DFT results

## the reaction Ir(acac)(CO)2* → Ir(CH3C(O)CC(CH3)O)(CO)2* + H* on Ir(111) precovered with 7.4 O per nm², 1.61 nm² cell, acac: acetylacetonate
harmonic transition-state theory on RPBE//rev-vdW-DF2 results
remark: may be too fast, as any rise to the separated fragments isn't counted
decadic logarithm of the reactive sticking coefficient at 300 °C in the absence of blocking by the layer: -28.7